Calculated properties

When CoMnNiTl (F-43m) is calculated with PBEsol, the elastic constant C12 is 143.3 GPa, the elastic constant C44 is 88.88 GPa, the largest spin moment on one atom is 3.425 μB, the Poisson's ratio (Hill average) is 0.347, the longitudinal speed of sound in a polycrystal is 4.504 km/s and the transverse speed of sound in a polycrystal is 2.181 km/s.